orthorhombic MgCd2Ga (Cmcm) | DFT (PBEsol) | formation energy per atom: -0.04 eV atom⁻¹